First-principles data

## bcc W symmetric tilt Σ9 (114)/[1-10] GB with F solute, lowest-energy interstitial site, one solute atom per 0.85 nm²
r²SCAN results
remark: this method missed its lab check
segregation energy relative to a substitutional site in bulk W (negative = favorable segregation): -3.48 eV